Compound  Space group  System  Functional  Remark  Result
InGa₂Al₃Sb₆  R3  -  mBJ  -  electron band mass 0.09 m0
SrMg3SnN4  Cm  (010) surface, 6.9 Å film  GGA-PBEsol  -  electron affinity (EA) 3.72 eV
Ca₂Cu₂AsSb  P6̄m2  -  GGA-PBEsol  without LO-TO splitting  highest-frequency Γ mode without LO–TO splitting 243 cm-1
TaMoRuCo₂Rh₃  Pm  -  DFT-LDA  doubtful: it includes the strain energy of another functional's geometry  formation energy per atom -0.28 eV atom⁻¹